DFT results

r²SCAN predicts that trigonal GaAl₃N₂P₂ (P3m1) has an E_form of -0.63 eV per atom.